Simulation summary

InAlPSb (space group R3m) by PBEsol → V/N 27.1 Å3/atom
Ti$_3$MoRu$_2$ (space group Cmmm, orthorhombic) by r2SCAN → V/N 14.8 Å3/atom